DFT results

polar-face SiO₂/4H-SiC interface model 4, C atom (bonded to 1 C at 1.65 Å and 3 Si at 1.91 to 1.94 Å; 1.3 Å from the defect's centre; 1.3 Å into the 4H-SiC from the interface at the Si face (0001) of 4H-SiC) at a regular C-C bond with added O (charge 0; 0.5 Å into the 4H-SiC from the interface at the Si face (0001) of 4H-SiC) in a stack / HSE06 (remark: one small model of the interface; a bond of the stack has broken; the named bond stays whole, and another breaks) / ground-state IAO charge of C -0.81 e
Al₂O₃/4H-SiC(0001) stack, C atom (bonded to 4 Si at 1.86 to 1.91 Å; 2.2 Å from the defect's centre; 3.9 Å into the 4H-SiC from the interface at the Si face (0001) of 4H-SiC) at interstitial H (charge -1; 5.2 Å into the 4H-SiC from the interface at the Si face (0001) of 4H-SiC) in a stack / HSE06 (remark: one small model of the interface) / ground-state IAO charge of C -1.07 e